First-principles data

Task: estimate the DFT (r2SCAN) result for rhombohedral CdPb3Te4 (R-3m, No. 166).
Answer: formation energy from the elements -0.48 eV per atom